{"formula": "nonpolar orthorhombic Pbcn polymorph of Hf0.5Zr0.5O2 at an Te cation fraction of 6.25%", "case": "σ = 0, single SQS configuration, Hf15Zr15Te2O64", "xc": "r2SCAN+rVV10", "effective coordination number of Te": 5.6, "average bond length of Te [Å]": 2.129, "effective coordination number of Hf": 5.9, "average bond length of Hf [Å]": 2.084, "effective coordination number of Zr": 5.8, "average bond length of Zr [Å]": 2.096}